Simulation summary

CuAu-ordered InGaSb2 (P-4m2) (-0.8% uniaxial strain along [100]) was studied in PET-OMat-S (machine-learned potential), where its mean atomic volume equals 33.1 Å^3/atom.
Within PBE+rVV10L, Co4HfZrSi4 (C2/m) (-0.8% biaxial strain in the (001) plane) is found to have a density of states within about 0.2 eV of the Fermi energy of 0.520 states/eV per atom.
InAl7N8 (Pm) was studied in PBEsol+D3(BJ), where its calculated energy gap equals 2.48 eV.
Within DFT-PBE, ordered Sn$_{0.5}$Ge$_{0.5}$O$_2$ (F-43m, cubic) is found to have a calculated E$_g$ (direct) of 1.829 eV.
In1 Sn3 (Fm-3m, cubic) (-0.8% uniaxial strain along [111]) was studied in DFT (LDA) (remark: doubtful), where its mean carrier speed at the Fermi energy equals 10.93 10⁵ m/s.
L12 TaIr$_3$ (Pm-3m, cubic) was studied in SevenNet-l3i5 (machine-learned potential), where its aggregate compressional wave velocity V$_P$ equals 4.848 km/s, its S-wave velocity of the polycrystalline material equals 2.346 km/s and its Debye temperature derived from elastic moduli equals 317.2 K.
Within PET-OMat-S (machine-learned potential), N3 Sc2 Y1 (C2/c, monoclinic) is found to have a formation energy per atom of -1.86 eV per atom.
Mo1 Ta1 W1 (Fmm2, orthorhombic) (+1.5% uniaxial strain along [100]) was studied in DFT-PBE, where its density of states within about 0.2 eV of the Fermi energy equals 0.497 states/eV per atom, its mean carrier speed at the Fermi energy equals 7.280 10⁵ m/s, its strain-induced change in total energy equals 3.732 meV/atom and its longitudinal stress in uniaxial tension (+) or compression (−) equals 4.784 GPa.
Within rev-vdW-DF2, Mo2 S1 Se1 Te6 W2 (Pm, monoclinic) is found to have a formation energy per atom of -0.30 eV per atom.
Within HSE06@PBE, beta-Ge$_3$N$_4$ (P6$_3$/m, hexagonal) (-0.5% biaxial strain in the (0001) plane) is found to have a calculated E$_g$ (direct) of 3.704 eV.
ordered AlP$_{0.5}$As$_{0.5}$ (R3m, rhombohedral) (+1.5% biaxial strain in the (0001) plane) was studied in DFT-PBEsol, where its strain-induced change in total energy equals 4.997 meV/atom and its avg. in-plane stress (+ = tension) equals 2.468 GPa.
Within PBE+D3(BJ), As2 S3 (P-1, triclinic) (-0.75% uniaxial strain along [100]) is found to have a longest S–X distance (X = first-shell neighbor) of 2.304 Å and an avg. transverse strain ε$_T$ of 0.287 %.